First-principles data

DFT-r2SCAN predicts that Ba2RhPd4Sb3 (space group No. 115) has a formation enthalpy of -0.67 eV/atom.

DFT-r2SCAN gives Y4Co3Ga (space group No. 25) a formation enthalpy of -0.21 eV/atom.